{"compound": "In3Ru", "space_group": "No. 62", "system": "(100)-oriented surface, 7.3 Å film", "method": "r²SCAN", "work function [eV]": 4.08}
{"compound": "D022 Ni3W", "system": "(100)-oriented surface, 7.1 Å film", "method": "HSE", "work function [eV]": 4.97}
{"compound": "Hf2Te3", "space_group": "P21/m", "system": "(100) surface, 13.9 Å film", "method": "r²SCAN", "work function [eV]": 4.30}
{"compound": "HfAuZn4", "space_group": "P6/mmm", "system": "(11-20) surface, 4.3 Å film", "method": "GGA-PBEsol", "work function [eV]": 4.34}